Calculated properties

Formula & Symmetry & Functional & Bulk modulus [GPa] \\
\hline
Sc4SnGeSe2 & P2/m & PET-OMAD-S (machine-learned potential) & 75 \\